At the r²SCAN level, the inversion domain boundary of the type IDB* on (10-10) in ZnO [P63mc] (with 10×10²⁰ free holes per cm³) (remark: not checked against measurements) shows a planar fault energy of 163 mJ/m².